Task: estimate the MACE-MPA-0 (machine-learned potential) result for a freestanding sheet of In2Sb2TeSe5.
Answer: mixing enthalpy ΔH_mix with respect to InSbTe3 and InSbSe3 in the same 2D structure 22.65 meV/atom